First-principles data

r²SCAN+rVV10//rev-vdW-DF2 run on reaction Ru(PhEt)(chd)* → Ru(PhEt)* + chd* on Ru(10-15) precovered with 11.8 H per nm², 1.69 nm² cell, PhEt: ethylbenzene, chd: 1,3-cyclohexadiene (remark: the same calculation in rev-vdW-DF2 missed its lab check on clean surfaces' barriers; the barrier may be far too high, as the top wasn't joined to the reactant; any barrier to entering the layer is left out; no saddle, as the path falls straight to the products) finished: Ea,app along the proposed path (gas-phase reactant as reference) = -3.58 eV
RPBE//rev-vdW-DF2 run on SiH4* dissociation into SiH3* and H* on Si-terminated NbSi2(10-12) with 9.1 preadsorbed Cl atoms per nm², 1.53 nm² cell (remark: the layer has a lower arrangement that the search missed; the surface itself rearranges; the layer rearranges into a higher form than its reference, and a lower one may exist; the search may have missed a lower arrangement of the layer; may include a further rebuilding of the surface; the barrier may be far too high, as the top wasn't joined to the reactant; any barrier to entering the layer is left out; no saddle, as the path falls straight to the products) finished: Ea,app along the proposed path (gas-phase reactant as reference) = 0.91 eV
optB88-vdW//rev-vdW-DF2 run on the reaction Al(CH3CH(CH2)CH3)2(EtCp)* → Al(CH3CH(CH2)CH3)(EtCp)* + CH3CH(CH2)CH3* on Al-terminated NiAl(100) (remark: the same calculation in rev-vdW-DF2 missed its lab check; no saddle was found on the path) finished: Ea,app along the proposed path (gas-phase reactant as reference) = -3.02 eV
RPBE//rev-vdW-DF2 run on RhCl(PF3)2* → Rh(PF3)2* + Cl* on Rh(111) precovered with 5.1 C2H5/nm², 1.57 nm² cell (remark: the barrier may be too high, as the path starts above the reactants' lowest state; no saddle was found on the path) finished: Ea,app along the proposed path (gas-phase reactant as reference) = 1.37 eV, change in peak energy of the proposed reaction pathway from the clean surface, both referenced to the gas phase = 2.98 eV
RPBE//rev-vdW-DF2 run on reaction Al(C2H5)3* → Al(C2H5)2* + C2H5* on Al/Co-terminated CoAl(110) precovered with 2.2 CH2CHCH2 per nm², 0.91 nm² cell (remark: no saddle, as the path falls straight to the products) finished: Ea,app along the proposed path (gas-phase reactant as reference) = 1.15 eV
r²SCAN+rVV10//rev-vdW-DF2 run on elementary step RuF5* → RuF4* + F* on RuSi(110) (CsCl structure, Ru/Si termination) precovered with 14.4 Si nm⁻², 0.97 nm² cell (remark: the same calculation in rev-vdW-DF2 missed its lab check on clean surfaces' barriers; no saddle was found on the path; further bonds break past the saddle) finished: Ea,app along the proposed path (gas-phase reactant as reference) = -5.37 eV